Simulation summary

- AgV2Br6 (No. 162): r²SCAN+U+rVV10 imaginary dielectric function ε_2 (interband only) at 0.5 eV 1.3, imaginary dielectric function ε_2 (interband only) at 0.75 eV 1.2, imaginary dielectric function ε_2 (interband only) at 1 eV 0.72, imaginary dielectric function ε_2 (interband only) at 1.25 eV 0.54, imaginary dielectric function ε_2 (interband only) at 1.5 eV 0.94, imaginary dielectric function ε_2 (interband only) at 2 eV 0.24
- Hf2Cu3Ga4 (No. 64): r²SCAN imaginary dielectric function ε_2 (interband only) at 3 eV 14, imaginary dielectric function ε_2 (interband only) at 5 eV 12
- gold monofluoride (No. 62): r²SCAN+rVV10 imaginary dielectric function ε_2 (interband only) at 0.5 eV 5.2, imaginary dielectric function ε_2 (interband only) at 0.75 eV 4.0, imaginary dielectric function ε_2 (interband only) at 1 eV 3.7, imaginary dielectric function ε_2 (interband only) at 1.25 eV 3.8, imaginary dielectric function ε_2 (interband only) at 1.5 eV 4.5, imaginary dielectric function ε_2 (interband only) at 2 eV 8.2
- Ba7Sn3N2 (No. 65): r²SCAN imaginary dielectric function ε_2 (interband only) at 3 eV 11, imaginary dielectric function ε_2 (interband only) at 5 eV 4.4
- Sc6FeGe2 (No. 189): r²SCAN imaginary dielectric function ε_2 (interband only) at 3 eV 11, imaginary dielectric function ε_2 (interband only) at 5 eV 8.0
- Sc4PdPt2Zn (R-3m): r²SCAN imaginary dielectric function ε_2 (interband only) at 0.5 eV 77, imaginary dielectric function ε_2 (interband only) at 0.75 eV 39, imaginary dielectric function ε_2 (interband only) at 1 eV 19, imaginary dielectric function ε_2 (interband only) at 1.25 eV 10, imaginary dielectric function ε_2 (interband only) at 1.5 eV 7.3, imaginary dielectric function ε_2 (interband only) at 2 eV 5.5
- Pd7Zn (No. 225): r²SCAN imaginary dielectric function ε_2 (interband only) at 0.5 eV 81, imaginary dielectric function ε_2 (interband only) at 0.75 eV 53, imaginary dielectric function ε_2 (interband only) at 1 eV 38, imaginary dielectric function ε_2 (interband only) at 1.25 eV 29, imaginary dielectric function ε_2 (interband only) at 1.5 eV 25, imaginary dielectric function ε_2 (interband only) at 2 eV 15
- ScMnC2 (No. 194): r²SCAN imaginary dielectric function ε_2 (interband only) at 3 eV 13, imaginary dielectric function ε_2 (interband only) at 5 eV 7.1
- La2PdAu3 (No. 25): r²SCAN imaginary dielectric function ε_2 (interband only) at 0.5 eV 42, imaginary dielectric function ε_2 (interband only) at 0.75 eV 34, imaginary dielectric function ε_2 (interband only) at 1 eV 27, imaginary dielectric function ε_2 (interband only) at 1.25 eV 21, imaginary dielectric function ε_2 (interband only) at 1.5 eV 17, imaginary dielectric function ε_2 (interband only) at 2 eV 7.6
- Ta4RhPt3 (No. 12): r²SCAN imaginary dielectric function ε_2 (interband only) at 0.5 eV 19, imaginary dielectric function ε_2 (interband only) at 0.75 eV 15, imaginary dielectric function ε_2 (interband only) at 1 eV 20, imaginary dielectric function ε_2 (interband only) at 1.25 eV 26, imaginary dielectric function ε_2 (interband only) at 1.5 eV 27, imaginary dielectric function ε_2 (interband only) at 2 eV 33
- Cs2RbAg2F7 (No. 139): r²SCAN imaginary dielectric function ε_2 (interband only) at 0.5 eV 6.3, imaginary dielectric function ε_2 (interband only) at 0.75 eV 15, imaginary dielectric function ε_2 (interband only) at 1 eV 6.9, imaginary dielectric function ε_2 (interband only) at 1.25 eV 3.1, imaginary dielectric function ε_2 (interband only) at 1.5 eV 0.97, imaginary dielectric function ε_2 (interband only) at 2 eV 0.37
- La5Y3Se8 (R-3m): r²SCAN+rVV10 imaginary dielectric function ε_2 (interband only) at 0.5 eV 15, imaginary dielectric function ε_2 (interband only) at 0.75 eV 5.1, imaginary dielectric function ε_2 (interband only) at 1 eV 2.7, imaginary dielectric function ε_2 (interband only) at 1.25 eV 2.2, imaginary dielectric function ε_2 (interband only) at 1.5 eV 2.2, imaginary dielectric function ε_2 (interband only) at 2 eV 2.7
- Mg2Zn3Ga2 (C2/m): r²SCAN imaginary dielectric function ε_2 (interband only) at 0.5 eV 59, imaginary dielectric function ε_2 (interband only) at 0.75 eV 45, imaginary dielectric function ε_2 (interband only) at 1 eV 46, imaginary dielectric function ε_2 (interband only) at 1.25 eV 52, imaginary dielectric function ε_2 (interband only) at 1.5 eV 39, imaginary dielectric function ε_2 (interband only) at 2 eV 27
- Sr2Pt4Ga3Sn (No. 115): r²SCAN imaginary dielectric function ε_2 (interband only) at 3 eV 6.6, imaginary dielectric function ε_2 (interband only) at 5 eV 5.4
- Na2Cu2Se3 (C2/m): r²SCAN imaginary dielectric function ε_2 (interband only) at 3 eV 1.6, imaginary dielectric function ε_2 (interband only) at 5 eV 5.0
- TaNi2Te2 (No. 62): r²SCAN+rVV10 imaginary dielectric function ε_2 (interband only) at 3 eV 15, imaginary dielectric function ε_2 (interband only) at 5 eV 8.6
- TiMn3Co4 (No. 229): r²SCAN imaginary dielectric function ε_2 (interband only) at 0.5 eV 22, imaginary dielectric function ε_2 (interband only) at 0.75 eV 22, imaginary dielectric function ε_2 (interband only) at 1 eV 22, imaginary dielectric function ε_2 (interband only) at 1.25 eV 17, imaginary dielectric function ε_2 (interband only) at 1.5 eV 15, imaginary dielectric function ε_2 (interband only) at 2 eV 17
- CuGeAs2 (No. 122): r²SCAN imaginary dielectric function ε_2 (interband only) at 0.5 eV 22, imaginary dielectric function ε_2 (interband only) at 0.75 eV 19, imaginary dielectric function ε_2 (interband only) at 1 eV 17, imaginary dielectric function ε_2 (interband only) at 1.25 eV 12, imaginary dielectric function ε_2 (interband only) at 1.5 eV 8.5, imaginary dielectric function ε_2 (interband only) at 2 eV 6.3
- CaNiGa2 (No. 63): r²SCAN imaginary dielectric function ε_2 (interband only) at 0.5 eV 44, imaginary dielectric function ε_2 (interband only) at 0.75 eV 44, imaginary dielectric function ε_2 (interband only) at 1 eV 29, imaginary dielectric function ε_2 (interband only) at 1.25 eV 20, imaginary dielectric function ε_2 (interband only) at 1.5 eV 17, imaginary dielectric function ε_2 (interband only) at 2 eV 12
- Pd6Bi2P (Fm-3m): r²SCAN imaginary dielectric function ε_2 (interband only) at 3 eV 11, imaginary dielectric function ε_2 (interband only) at 5 eV 8.5
- ScTiRh6 (P4/mmm): r²SCAN imaginary dielectric function ε_2 (interband only) at 3 eV 24, imaginary dielectric function ε_2 (interband only) at 5 eV 8.5
- Y4RhCu3 (No. 25): r²SCAN imaginary dielectric function ε_2 (interband only) at 3 eV 9.0, imaginary dielectric function ε_2 (interband only) at 5 eV 5.2
- Y2Ni3 (No. 43): r²SCAN imaginary dielectric function ε_2 (interband only) at 3 eV 14, imaginary dielectric function ε_2 (interband only) at 5 eV 5.7
- Ag3Au2Sn (Fddd): r²SCAN imaginary dielectric function ε_2 (interband only) at 3 eV 6.7, imaginary dielectric function ε_2 (interband only) at 5 eV 4.4